Computed values

According to r2SCAN meta-GGA, Ca8Nb7O20(PO6)(O2)3 in P1 has a volume of 13.8 Å³ per atom.

At the r2SCAN meta-GGA level, hexagonal CGa2Mo2 in P63/mmc shows a volume of 14.5 Å³ per atom.

At the r2SCAN+rVV10 level, monoclinic BiInS3 in P21/m shows a density of 5.61 g/cm³ and a cohesive energy of 3.48 eV/atom.

At the r2SCAN meta-GGA level, cubic LiO4Sc3 in Pm-3m shows a magnetic moment of 0.00 μB per atom.